{"compound": "C", "space_group": "Fd-3m", "system": "Be on C's site next to Mg on C's site, charge -1, spin 1/2, about Cs symmetry, nucleus: C with 3 C at 1.49 to 1.50 Å and 1 Mg at 2.01 Å, with the most spin", "method": "PBEsol on HSE06 geometries", "¹³C Fermi contact term a [MHz]": 83.5, "axial component b of the carbon-13 hyperfine tensor (A∥ = a + 2b) [MHz]": 43.5, "integrated spin magnetization in the atom's Voronoi volume [electrons]": 0.373}
{"compound": "4H-SiC", "space_group": "P63mc", "system": "Ca on Si's site, 4H polytype, charge +1, spin 3/2, on the quasi-cubic site of Si, about Cs symmetry, nucleus: C with 3 Si at 1.85 to 1.86 Å and 1 Ca at 2.25 Å, with the most spin, mean of 2 alike", "method": "DD-PBE0 on HSE06 geometries", "remark": "a state with opposed spins is lower; the ground state is unsure", "¹³C Fermi contact term a [MHz]": 14.7, "axial component b of the carbon-13 hyperfine tensor (A∥ = a + 2b) [MHz]": 17.3, "integrated spin magnetization in the atom's Voronoi volume [electrons]": 0.544}